DFT results

orthorhombic ZnVO₃ [Pnma]
functional: PBEsol+DMFT
highest long-lived on-site d-electron moment in the paramagnetic (PM) phase: 0.845 Bohr magnetons
maximum equal-time d-shell moment: 1.568 Bohr magnetons
m*/m_band: 3.404

K2PdS2 [Immm], (100) surface, 7.2 Å film
functional: PBEsol+DMFT
highest long-lived on-site d-electron moment in the paramagnetic (PM) phase: 0.011 Bohr magnetons
maximum equal-time d-shell moment: 0.749 Bohr magnetons

tetragonal Cu₄MnTe₄ [I4̄2m]
functional: PBEsol+DMFT
highest long-lived on-site d-electron moment in the paramagnetic (PM) phase: 3.670 Bohr magnetons
maximum equal-time d-shell moment: 3.804 Bohr magnetons

TaNbV2O6 [R3]
functional: PBEsol+DMFT
highest long-lived on-site d-electron moment in the paramagnetic (PM) phase: 2.294 Bohr magnetons
maximum equal-time d-shell moment: 2.554 Bohr magnetons

Co₄Cu, thin film exposing the (110) face, slab thickness ca. 12 Å, Miller indices {210} in the underlying cubic lattice, Pt substitution at the outermost Co positions
functional: PBEsol+DMFT
highest long-lived on-site d-electron moment in the paramagnetic (PM) phase: 1.400 Bohr magnetons
maximum equal-time d-shell moment: 1.815 Bohr magnetons
m*/m_band: 2.704

Ti2CrSi2 [P4/mbm]
functional: PBEsol+DMFT
highest long-lived on-site d-electron moment in the paramagnetic (PM) phase: 0.373 Bohr magnetons
maximum equal-time d-shell moment: 2.057 Bohr magnetons
m*/m_band: 1.292

MnIr3Al2 [P4/mmm]
functional: PBEsol+DMFT
highest long-lived on-site d-electron moment in the paramagnetic (PM) phase: 3.763 Bohr magnetons
maximum equal-time d-shell moment: 3.898 Bohr magnetons

triclinic TiVSn₂Se₈ [P1]
functional: PBEsol+DMFT
highest long-lived on-site d-electron moment in the paramagnetic (PM) phase: 0.786 Bohr magnetons
maximum equal-time d-shell moment: 1.956 Bohr magnetons

monoclinic V₂SeS₃H₂ [Pm]
functional: PBEsol+DMFT
highest long-lived on-site d-electron moment in the paramagnetic (PM) phase: 0.000 Bohr magnetons
maximum equal-time d-shell moment: 1.737 Bohr magnetons

tetragonal MnTe [I4̄m2], selenium-on-tellurium substitution (Se_{Te}), 1 of 16 replaced
functional: PBEsol+DMFT
highest long-lived on-site d-electron moment in the paramagnetic (PM) phase: 4.753 Bohr magnetons
maximum equal-time d-shell moment: 4.778 Bohr magnetons

monoclinic Li₂CrCl₄ [C2/c]
functional: PBEsol+DMFT
remark: not the ground state
highest long-lived on-site d-electron moment in the paramagnetic (PM) phase: 3.956 Bohr magnetons
maximum equal-time d-shell moment: 4.006 Bohr magnetons

Cu2HgSnTe4 [I-42m], Pd substituting for Cu, 1 in 8
functional: PBEsol+DMFT
highest long-lived on-site d-electron moment in the paramagnetic (PM) phase: 0.016 Bohr magnetons
maximum equal-time d-shell moment: 0.467 Bohr magnetons

trigonal Ba₃Nb₂TiO₉ [P3̄m1], neutral titanium-on-niobium antisite defect (Ti_{Nb}), simulation box of 30 atoms
functional: PBEsol+DMFT
highest long-lived on-site d-electron moment in the paramagnetic (PM) phase: 0.274 Bohr magnetons
maximum equal-time d-shell moment: 1.515 Bohr magnetons

Sr2Cu3O5 [Cmmm], Br substituting for O (site 1 of 3), 10% Br
functional: PBEsol+DMFT
highest long-lived on-site d-electron moment in the paramagnetic (PM) phase: 0.495 Bohr magnetons
maximum equal-time d-shell moment: 0.874 Bohr magnetons

Ag3MnP2O8 [P-1], neutral P vacancy, 42-atom cell
functional: PBEsol+DMFT
highest long-lived on-site d-electron moment in the paramagnetic (PM) phase: 3.883 Bohr magnetons
maximum equal-time d-shell moment: 3.978 Bohr magnetons

monoclinic Sc₂FeC₂(0 0 1) slab [C2/m], 10.8 Å slab
functional: PBEsol+DMFT
highest long-lived on-site d-electron moment in the paramagnetic (PM) phase: 0.704 Bohr magnetons
maximum equal-time d-shell moment: 1.851 Bohr magnetons
m*/m_band: 1.537